## Zr₄PtZn (Cmmm, #65)
HSE results
softest optical mode frequency at q = 0 (negative if unstable): 17.56 cm^-1

## GaPSe₄ (P-42c, #112), at 0.5 GPa
r2SCAN+D3(BJ) results
softest optical mode frequency at q = 0 (negative if unstable): 48.65 cm^-1

## Co₈N (Fm-3m, #225)
MACE-MPA-0 (machine-learned potential) results
softest optical mode frequency at q = 0 (negative if unstable): 104.0 cm^-1

## Cd3HgSTe3 (Pm)
HSE results
softest optical mode frequency at q = 0 (negative if unstable): 24.33 cm^-1

## MgHfIrGa (F-43m, #216)
GGA-PBEsol results
softest optical mode frequency at q = 0 (negative if unstable): 97.43 cm^-1

## Zr₃Ir₂PdAl₃ (P-62m, #189)
GGA-PBEsol results
softest optical mode frequency at q = 0 (negative if unstable): 112.7 cm^-1
phonon-induced electrical resistivity parallel to the basal plane at 300 K: 210.5 micro-ohm cm
phonon-limited resistivity along the c axis at 300 K: 21.27 micro-ohm cm
total EPC strength λ: 0.541
mean free path l_e of conduction electrons at 300 K: 3.998 nm

## Ti2TaW5 (C2/m)
HSE results
softest optical mode frequency at q = 0 (negative if unstable): 132.8 cm^-1

## MgCd₂F₆ (P-31m, #162), on the lattice of MgZn2F6
r²SCAN results
softest optical mode frequency at q = 0 (negative if unstable): -99.50 cm^-1
ε_∞ (isotropic average): 2.408
long-wavelength refractive index n_∞ averaged over polarisation directions: 1.552
n_e − n_o: -0.034

## Ba₂Zn₂SiPb (P-6m2, #187)
MACE-MPA-0 (machine-learned potential) results
softest optical mode frequency at q = 0 (negative if unstable): 19.97 cm^-1

## Cs₂PbF₆ (P-3m1, #164), at 6 GPa
r²SCAN results
softest optical mode frequency at q = 0 (negative if unstable): 86.98 cm^-1
ε_∞ (isotropic average): 2.580
long-wavelength refractive index n_∞ averaged over polarisation directions: 1.606
n_e − n_o: -0.023

## CuCNSe (R3m, #160)
vdW-DF-cx results
softest optical mode frequency at q = 0 (negative if unstable): 110.5 cm^-1

## RuCo₂Ga (Fm-3m, #225), on the lattice of FeCo2Ga
r²SCAN results
softest optical mode frequency at q = 0 (negative if unstable): 218.8 cm^-1